DFT results

compound, space group, functional, result
Zr3Ta, Pmmn, r2SCAN meta-GGA, nearest neighbours (Zr–Zr) 2.98 Å; nearest neighbours (Zr–Ta) 3.00 Å
HfTi2Rh3, P4/mmm, r2SCAN meta-GGA, nearest neighbours (Ti–Rh) 2.61 Å; nearest neighbours (Hf–Rh) 2.91 Å
SrLaIn2, Pmmm, r2SCAN meta-GGA, nearest neighbours (In–In) 3.38 Å; nearest neighbours (La–In) 3.42 Å; nearest neighbours (Sr–In) 3.60 Å
Rb4LaNp3O12, C2/m, r2SCAN+U, nearest neighbours (Np–O) 1.95 Å; nearest neighbours (La–O) 2.38 Å; nearest neighbours (Rb–O) 3.08 Å
NiGaCr4Se8, F-43m, r2SCAN meta-GGA, nearest neighbours (Ni–Se) 2.36 Å; nearest neighbours (Ga–Se) 2.43 Å; nearest neighbours (Cr–Se) 2.51 Å
CuTa2O6, C2/m, r2SCAN+U, nearest neighbours (Ta–O) 1.80 Å; nearest neighbours (Cu–O) 1.90 Å
YIn3Te4, R-3m, r2SCAN+rVV10, nearest neighbours (In–Te) 3.05 Å; nearest neighbours (Y–Te) 3.09 Å
K2C2O4·H2O, C2/c, r2SCAN meta-GGA, nearest neighbours (H–O) 0.98 Å; nearest neighbours (C–O) 1.25 Å; nearest neighbours (K–O) 2.73 Å
LaAuH, P4/nmm, r2SCAN meta-GGA, nearest neighbours (La–H) 2.44 Å; nearest neighbours (La–Au) 3.12 Å
Ca2LuSbO6, R-3, r2SCAN meta-GGA, nearest neighbours (Sb–O) 1.99 Å; nearest neighbours (Lu–O) 2.19 Å; nearest neighbours (Ca–O) 2.32 Å
Ba6RhAg, R-3, r2SCAN meta-GGA, nearest neighbours (Ba–Rh) 3.08 Å; nearest neighbours (Ba–Ag) 3.39 Å
Cu2Au3Al, Cmmm, r2SCAN meta-GGA, nearest neighbours (Au–Al) 2.64 Å; nearest neighbours (Cu–Au) 2.67 Å